{"compound": "clean NiO(100) surface", "system": "etch step SF4(g) → F (on 1 Ni) + SF3 (on 2 Ni and 1 O), with the surface's Ni-O parted (SF4 breaking its S-F bond), in-plane supercell area: 1.38 nm2", "method": "r2SCAN+rVV10", "remark": "no Hubbard U; the saddle covers only a later part of the step", "interatomic F-S distance in the activated complex (bond cleaved by the reaction) [angstrom]": 2.51, "ω_imag at the TS, lower bound on its absolute value [cm-1]": 151}
{"compound": "bare InP(110)", "system": "etch step SF6(g) → 2 F (each on 1 In) + SF4 (near the surface, with no covalent bond to it) (SF6 breaking its S-F bond), 1.47 nm² cell", "method": "r2SCAN+rVV10", "interatomic F-S distance in the activated complex (bond cleaved by the reaction) [angstrom]": 2.07, "ω_imag at the TS, lower bound on its absolute value [cm-1]": 271}
{"compound": "pristine Au(111) surface", "system": "etch step SF6(g) → F (on 2 Au) + SF5 (on 2 Au), where the SF5 is held only through its F, with no bond from its S to the surface (SF6 breaking its S-F bond), in-plane supercell area: 1.16 nm2", "method": "r2SCAN+rVV10", "remark": "the saddle covers only a later part of the step; the saddle may be that of another motion", "interatomic F-S distance in the activated complex (bond cleaved by the reaction) [angstrom]": 3.09, "ω_imag at the TS, lower bound on its absolute value [cm-1]": 31}